Calculated properties

BaCaPt3O8 (R3m) / LDA / calculated band-gap energy: 0.42 eV
Bi3SbSeTe5 (Cm, no. 8), biaxially strained by +1% in the (100) plane / HSE06@PBE / calculated band-gap energy: 0.36 eV
orthorhombic GeN2Zn, biaxially strained by +1.5% in the (001) plane / HSE06@PBE / calculated band-gap energy: 3.04 eV; vs experimental value: unstrained GeN2Zn (Pna21): band gap 3.4 eV (direct)
GeNV3 (Cmcm, no. 63), at 2.5 gigapascals / r²SCAN / calculated band-gap energy: 0.00 eV
K2NbO6Ta (P4/mmm, no. 123) / revTPSS / calculated band-gap energy: 1.60 eV; vs experimental value: KTa0.5Nb0.5O3 (alloy): band gap 3.6 eV
ReTe2 (Pa-3, no. 205) / rVV10 / calculated band-gap energy: 0.00 eV
SnSi3C4 (P-43m), +0.8% uniaxial strain along [111] / LDA / calculated band-gap energy: 1.71 eV
Hf3Al3C5 (P63/mmc), +2% biaxial strain in the (0001) plane, other dimensions held / r²SCAN / calculated band-gap energy: 0.00 eV
Se11Te (C2, no. 5), biaxially strained by +2.4% in the (001) plane / GLLB-SC / calculated band-gap energy: 1.01 eV
Al2BaO6Zr (R32, no. 155) / PBEsol / calculated band-gap energy: 3.05 eV
BiLiO3 (R3c, no. 161) / SCAN / calculated band-gap energy: 1.07 eV; vs experimental value: BiLiO3 (Pccn): optical gap 1.63 eV (diffuse reflectance)
NbTa5 (P2/m, no. 10), -1.2% uniaxial strain parallel to [001] / revPBE / calculated band-gap energy: 0.00 eV